| Formula | Space group | Case | Functional | Remark | Result |
|---|---|---|---|---|---|
| In5Al2P7 | P1 | Ga substituting for In (site 3 of 5), 1 in 10 | SCAN0 | doubtful: the cell isn't fully relaxed | calculated widest gap near the Fermi level 3.096 eV; calculated gap between filled and empty levels 3.096 eV |
| Pt2ScSi2 | P4/nmm | substitutional Ni on the Si site (4-fold site), substitution level 1/16 | N12 | doubtful: it includes the strain energy of another functional's geometry | substitution energy 0.7 eV |
| (11-20) lithium antimonate surface | R-3c | film 10.4 angstroms in thickness | HSE06 hybrid DFT | - | calculated smallest direct gap 2.860 eV |
| Sc3Mo4 | I4/mmm | (001) surface, 12.6 Å film | r2SCAN meta-GGA | - | density of states within about 0.2 eV of the Fermi level 0.871 states/eV per atom |
| (11-20) Cd4MgS3Se2 surface | R3m | film 8.3 angstroms in thickness | r2SCAN meta-GGA | - | ionization potential 6.2 eV |
| Ca2Pd3Sb2 | C2/m | (100) surface, 14.9 Å film | optB88-vdW | doubtful: it includes the strain energy of another functional's geometry | surface energy 0.9 J/m² |
| SrRuGe3 | I4mm | (100) surface, 13.3 Å film | r2SCAN+SOC | - | density of states within about 0.2 eV of the Fermi level 0.538 states/eV per atom |
| indium antimonide-IV | Cmcm | substitutional Se on the In site (site 1 of 2), substitution level 1/12 | r2SCAN meta-GGA | - | density of states within about 0.4 eV of the Fermi level 0.372 states/eV per atom |
| CsAgC2 | P42/mmc | neutral O interstitial, 32-atom cell | HSE06 hybrid DFT | - | calculated widest gap near the Fermi level 3.273 eV; calculated gap between filled and empty levels 3.273 eV |
| Ti5Se4 | I4/m | Ir substituting for Ti (12-fold site), 1 in 15 | r2SCAN meta-GGA | - | lattice constant a 9.753 Å; lattice constant c 3.437 Å; mean distance from the doped site to its 12 nearest neighbours 2.802 Å; change in volume per atom -0.352 % |
| L21 InAg2Sc | - | substitutional Cu on the Ag site, substitution level 1/16 | HSE06 hybrid DFT | - | density of states within about 0.4 eV of the Fermi level 0.310 states/eV per atom |
| AgCo3 | P-6m2 | - | DFT (PBEsol) | - | longitudinal speed of sound in a polycrystal 5.314 km/s; transverse speed of sound in a polycrystal 2.563 km/s; elastic Debye temperature 373.9 K |
| Cu2NiCo4 | R-3m | - | PET-OMat-S (machine-learned potential) | without LO-TO splitting | highest zone-center phonon frequency 278 cm⁻¹ |
| Rh4PdGa5 | P4/mmm | (110) surface, 8.4 Å film | PET-OMat-S (machine-learned potential) | - | surface energy 1.1 J/m² |
| TiRhAl5 | P4/mmm | - | r2SCAN meta-GGA | - | density of states within about 0.4 eV of the Fermi level 0.359 states/eV per atom |
| Ru6ZrP4 | P-6m2 | neutral Ru vacancy (4-fold site), supercell size: 33 atoms | HSE12 | - | density of states within about 0.4 eV of the Fermi level 0.268 states/eV per atom |